[r²SCAN] LuAg6O8Cl (Fm-3m): colour CIELAB (L*) = 60, colour CIELAB (a*) = -8, colour CIELAB (b*) = 0.00, colour CIELAB (C*) = 8
[r²SCAN] orthorhombic CoAsS (Pmn2₁): bulk over shear modulus = 1.28, longitudinal sound speed = 6.79 km/s, transverse sound speed = 4.20 km/s, mean sound speed = 4.63 km/s, Debye temperature = 563 K, minimum lattice thermal conductivity = 1.4 W/(m K)
[GW (G0W0 from r²SCAN)] tetragonal MgV₂O₄ (I4₁/a): computed band gap = 1.37 eV
[r²SCAN] tetragonal Ba₈Pd₅Au (I4̄): formation energy = -0.54 eV/atom
[r²SCAN+rVV10] C6H10Cl6N4Sn (P21/c): electrons per atom (filled shells, Sn 5s) = 1.1, band centre from the valence band top (filled shells, Sn 5s) = -7.99 eV, electrons per atom (filled shells, Sn 5p) = 1.1, band centre from the valence band top (filled shells, Sn 5p) = -3.25 eV, electrons per atom (filled shells, C 2p) = 2.7, band centre from the valence band top (filled shells, C 2p) = -4.91 eV
[r²SCAN] tetragonal CsNa₂TaO₄ (I4̄2m): r2SCAN gap without the coupling = 4.37 eV
[r²SCAN] tetragonal Ru₃AlGe₂ (P4/mmm): wavelength (dip in reflectance) = 740 nm, reflectance (dip in reflectance) = 30 %
[r²SCAN] orthorhombic MnAmSe₃ (Cmcm): site moments (Mn) = 3.90 μB, site moments (Am) = 6.16 μB
[r²SCAN] trigonal RbLiNbF₆ (P3̄1c): nearest neighbours (Nb–F) = 1.99 Å, nearest neighbours (Li–F) = 2.02 Å, nearest neighbours (Rb–F) = 2.81 Å
[r²SCAN] BaSm2O4 (Pnma): elastic constant (C11) = 156 GPa, elastic constant (C12) = 71.8 GPa, elastic constant (C13) = 65.0 GPa, elastic constant (C22) = 244 GPa, elastic constant (C23) = 87.0 GPa, elastic constant (C33) = 188 GPa
[r²SCAN] monoclinic Zn₃(AsO₄)₂ (P2₁/c): elastic constant (C11) = 183 GPa, elastic constant (C12) = 79.8 GPa, elastic constant (C13) = 60.1 GPa, elastic constant (C22) = 99.9 GPa, elastic constant (C23) = 44.4 GPa, elastic constant (C33) = 85.3 GPa
[r²SCAN] CaZnOSe (P63mc): bulk modulus = 69 GPa